| Compound | Space group | Case | Functional | Remark | Result |
|---|---|---|---|---|---|
| Sc5MnPd4 | P4/mmm | spins alternating (100) planes | hybrid DFT (HSE06) | - | mean density of states in a window of roughly ±0.4 eV centred on EF 0.533 states/eV per atom |
| Mn₂Rh₅Cu | I4/mmm | - | mBEEF | not the ground state | mean density of states in a window of roughly ±0.4 eV centred on EF 1.026 states/eV per atom; DOS spin polarization near EF -6.72 %; largest single-site spin moment (m_max) 3.711 Bohr magnetons |
| Sr₃Ag₂Zn₂Sb₄ | P-3m1 | strained +2.25% in shear between [1-100] and [0001] | BLYP | - | mean density of states in a window of roughly ±0.4 eV centred on EF 0.075 states/eV per atom |
| TaMo₃Se₈ | P-6m2 | -0.8% isotropic strain within the (0001) plane | DFT-LDA | - | mean density of states in a window of roughly ±0.4 eV centred on EF 0.208 states/eV per atom |
| Zr₁₀CrW | P-1 | - | SOGGA | - | mean density of states in a window of roughly ±0.4 eV centred on EF 1.402 states/eV per atom |
| CoIrPt₄Al₈ | C2/m | -2.4% isotropic strain within the (010) plane | r2SCAN+rVV10 | - | mean density of states in a window of roughly ±0.4 eV centred on EF 0.166 states/eV per atom |
| ScNi₂Si₃ | I4/mmm | - | MS2 | - | mean density of states in a window of roughly ±0.4 eV centred on EF 0.460 states/eV per atom |
| Hf₃Fe₂Ni | P4/mmm | - | vdW-DF3-opt1 | - | mean density of states in a window of roughly ±0.4 eV centred on EF 0.774 states/eV per atom |
| La₂Cu₃Sn₆ | I4mm | - | N12 | - | mean density of states in a window of roughly ±0.4 eV centred on EF 0.434 states/eV per atom |
| MnNi₁₀ | C2/m | - | DFT (r2SCAN) | - | mean density of states in a window of roughly ±0.4 eV centred on EF 0.974 states/eV per atom; DOS spin polarization near EF -67.01 %; largest single-site spin moment (m_max) 3.510 Bohr magnetons |
| picotpaulite (Fe₂TlS₃) | - | - | DFT (r2SCAN) | - | mean density of states in a window of roughly ±0.4 eV centred on EF 0.568 states/eV per atom |
| MoPt₃S₈ | C2/m | - | DFT-LDA | - | mean density of states in a window of roughly ±0.4 eV centred on EF 0.323 states/eV per atom |
| Ti8Fe6IrPt | I4/mmm | -3% biaxial strain in the (110) plane | DFT (r2SCAN) | - | mean density of states in a window of roughly ±0.4 eV centred on EF 0.790 states/eV per atom; strain energy per atom 27.54 meV atom⁻¹; average of the two in-plane principal stresses (tension taken as positive) -9.965 GPa |
| Ta₂Ir₅RuGe₄ | I4/mmm | +1.6% isotropic strain within the (001) plane | DFT (r2SCAN) | - | mean density of states in a window of roughly ±0.4 eV centred on EF 0.516 states/eV per atom; average of the two in-plane principal stresses (tension taken as positive) 6.485 GPa |
| AlBNAs | P3m1 | on the lattice of AlBNP | DFT (PBEsol) | - | mean density of states in a window of roughly ±0.4 eV centred on EF 0.175 states/eV per atom |
| Fe₂RuNi₂Cu | C2 | uud spin arrangement | DFT (PBEsol) | - | mean density of states in a window of roughly ±0.4 eV centred on EF 1.153 states/eV per atom; DOS spin polarization near EF -1.50 %; largest single-site spin moment (m_max) 2.286 Bohr magnetons; energy difference E − E(ferromagnetic start) 48.93 meV per Fe atom |
| Al5GaAs5Se | P1 | - | DFT (r2SCAN) | - | mean density of states in a window of roughly ±0.4 eV centred on EF 0.286 states/eV per atom |
| Y₂NiGe₃ | P6/mmm | +3% isotropic strain within the (11-20) plane | MS0 | - | mean density of states in a window of roughly ±0.4 eV centred on EF 0.379 states/eV per atom |
| TaTiAl₁₀ | R-3 | - | DFT (PBEsol) | - | mean density of states in a window of roughly ±0.4 eV centred on EF 0.452 states/eV per atom |
| TiCu3Al8 | C222 | at 12 GPa | TASK | - | mean density of states in a window of roughly ±0.4 eV centred on EF 0.312 states/eV per atom |
| ScNi3Ga2 | P63/mmc | - | hybrid DFT (HSE06) | - | mean density of states in a window of roughly ±0.4 eV centred on EF 0.341 states/eV per atom; VRH shear modulus G 73.10 GPa; Young's modulus E in the Hill approximation 187.4 GPa; C11 262.0 GPa; C12 110.8 GPa; C13 87.23 GPa |
| Nb₃Cr₃C₂N₄ | P3m1 | - | DFT (PBEsol) | - | mean density of states in a window of roughly ±0.4 eV centred on EF 0.590 states/eV per atom; DOS spin polarization near EF 27.66 %; largest single-site spin moment (m_max) 2.293 Bohr magnetons |
| BaCr₂GaO₈ | P-3 | nonmagnetic calculation | DFT (r2SCAN) | - | mean density of states in a window of roughly ±0.4 eV centred on EF 0.762 states/eV per atom; energy difference ΔE relative to the ferromagnetically initialised solution 85.71 meV per Cr atom |
| Ta8Nb2CrMo | I4/mmm | - | DFT (r2SCAN) | - | mean density of states in a window of roughly ±0.4 eV centred on EF 1.151 states/eV per atom |